DFT results

compound, space group, method, result
FeB-type NdPt, -, r2SCAN, elastic constant (C44) 39.9 GPa; elastic constant (C55) 29.1 GPa; elastic constant (C66) 39.9 GPa
BiGa₂Se₄, No. 126, r2SCAN+rVV10, elastic constant (C11) 52.9 GPa; elastic constant (C12) 3.6 GPa; elastic constant (C13) 10.7 GPa; elastic constant (C33) 86.3 GPa; elastic constant (C44) 18.0 GPa; elastic constant (C66) 15.1 GPa
HfFe₄Ge₆, No. 121, r2SCAN, elastic constant (C11) 271 GPa; elastic constant (C12) 34.7 GPa; elastic constant (C13) 67.2 GPa; elastic constant (C33) 232 GPa; elastic constant (C44) 93.1 GPa; elastic constant (C66) 73.2 GPa
GaSe, No. 12, r2SCAN+rVV10, elastic constant (C44) 15.9 GPa; elastic constant (C55) 16.6 GPa; elastic constant (C66) 20.0 GPa; elastic constant (C15) 9.2 GPa; elastic constant (C25) 8.3 GPa; elastic constant (C35) 15.9 GPa
Zr₄NiCu, No. 124, r2SCAN, elastic constant (C11) 152 GPa; elastic constant (C12) 123 GPa; elastic constant (C13) 91.8 GPa; elastic constant (C33) 143 GPa; elastic constant (C44) 20.0 GPa; elastic constant (C66) 5.3 GPa
Y₂Ni₂Ga, No. 15, r2SCAN, elastic constant (C11) 145 GPa; elastic constant (C12) 72.2 GPa; elastic constant (C13) 72.9 GPa; elastic constant (C22) 137 GPa; elastic constant (C23) 76.0 GPa; elastic constant (C33) 146 GPa
YMn₂GaC, No. 63, r2SCAN, elastic constant (C11) 175 GPa; elastic constant (C12) 63.0 GPa; elastic constant (C13) 70.1 GPa; elastic constant (C22) 162 GPa; elastic constant (C23) 33.5 GPa; elastic constant (C33) 177 GPa
Ta₂NiS₆, No. 12, r2SCAN+rVV10, elastic constant (C11) 39.7 GPa; elastic constant (C12) 13.0 GPa; elastic constant (C13) 19.3 GPa; elastic constant (C22) 210 GPa; elastic constant (C23) 32.4 GPa; elastic constant (C33) 188 GPa
BaCuPdF₆, No. 5, r2SCAN, elastic constant (C44) 26.8 GPa; elastic constant (C55) 26.7 GPa; elastic constant (C66) 5.7 GPa; elastic constant (C15) 7.8 GPa; elastic constant (C25) -9.8 GPa; elastic constant (C35) 3.1 GPa
cubic HoH₂, -, r2SCAN, elastic constant (C11) 146 GPa; elastic constant (C12) 63.6 GPa; elastic constant (C44) 79.4 GPa
Mg₁₄MnCrO₁₆, No. 47, r2SCAN+U, elastic constant (C44) 138 GPa; elastic constant (C55) 135 GPa; elastic constant (C66) 148 GPa
Pr₂Cu₂O₅, No. 55, r2SCAN, elastic constant (C44) 62.0 GPa; elastic constant (C55) 82.7 GPa; elastic constant (C66) 80.2 GPa